HSEsol gives InAgCdMgS$_4$ in Cm, monoclinic (remark: doubtful: it includes the strain energy of another functional's geometry) a mixing enthalpy with respect to Cm Mg$_2$AgInS$_4$ and Cm Cd$_2$AgInS$_4$ of -0.933 meV atom⁻¹.